Crystal  Space group  System  Method  Atomic volume [Å³ per atom]
ordered LiCl0.5I0.5  I-42d, no. 122  (001) plane strained biaxially by +3%  r2SCAN  26.6